Simulation summary

Formula, Symmetry, System, Functional, Theoretical E_gap [eV]
tetragonal CdSn4Te5(110) surface, I4, 13.9 Å film, HSE06, 0.5
scheelite-type RbO4I(100) surface, -, 9.0 Å film, TM, 2.6
LaRhNiP2, P4/nmm, "(100) surface, 12.2 Å film", HSE06, 0.0
InVSe2, P-6m2, "(11-20) surface, 9.8 Å film", LDA, 0.0